DFT results

Crystal; Symmetry; Theory; Volumetric mass density [g/cm^3]; Signed distance to the hull of all other phases (positive above) [meV per atom]
rhombohedral NiMgCl₄; R3̄m; r2SCAN+U; 2.81; 7